Computed values

[BLYP] Co₂Al₅ (space group P6₃/mmc, no. 194): Co spin moment = 0.00 μ_B
[DFT-PBE] spinel tin(IV) nitride (space group Fd3̄m, no. 227): G (polycrystalline average) = 93.9 GPa, isotropic Young's modulus = 236 GPa, ν (polycrystalline) = 0.254, elastic constant C11 = 242 GPa, elastic constant C12 = 118 GPa, elastic constant C13 = 118 GPa; vs lab value: shear modulus 64 GPa (γ, spinel, nanoindentation)